Formula	Symmetry	Functional	Result
CaSn₃	P4mm, tetragonal	DFT (r2SCAN)	states at the Fermi level per eV per atom of its element (Ca 3d) 0.17; states at the Fermi level per eV per atom of its element (Sn 5s) 0.019; states at the Fermi level per eV per atom of its element (Sn 5p) 0.20
VNiSb2	Pnma	DFT (r2SCAN)	plasma frequency 2.76 eV; rms Fermi velocity 3.56 ×10⁵ m/s; resistivity times mean free path 24.6 ×10⁻¹⁶ Ω m²; lowest plasma frequency 1.29 eV; highest plasma frequency 4.33 eV; resistivity times mean free path along best axis 10.5 ×10⁻¹⁶ Ω m²
AgS₂IO₈	C2/m, monoclinic	r2SCAN+rVV10	volume 14 Å³/atom
Ca3Ge4	P63/m	DFT (r2SCAN)	distance to the next valence band 0.03 eV
Ca2NiIrSn4	Amm2	DFT (r2SCAN)	interband ε2 (3 eV) 14; interband ε2 (5 eV) 8.5
C₁₀H₁₂ClN₃O₃S	Cc, monoclinic	hybrid DFT (HSE06)	calculated band gap 4.9 eV
Mn6FeRu	Cmmm	DFT (r2SCAN)	formation energy -0.1 eV/atom
SrAuAl₆	P4/mmm, tetragonal	DFT (r2SCAN)	unscreened plasma energy of free electrons 4.37 eV; least unscreened plasma energy over polarisations 3.96 eV; lowest plasmon 13.14 eV; sunlight absorbed by an opaque piece 42 %; daylight through a 10 nm film 16 %; width of hyperbolic range 0.00 eV